Calculated properties

Calculations on [Ni(C$_{2}$H$_{8}$N$_{2}$)$_{2}$(H$_{2}$O)$_{2}$]²⁺ in aqueous solution (octahedral, triplet, ligand bound by 4 amine N; ligand, in any protonation state: ethylenediamine) with B3LYP-D4/C-PCM with 12 explicit outer waters yield an average Ni–N(amine) bond length of 2.117 Å, a mean Ni–O(aqua) distance of 2.154 Å, a number of H-bonds donated to outer-shell waters of 4 and a count of accepted hydrogen bonds from outer-sphere water of 2.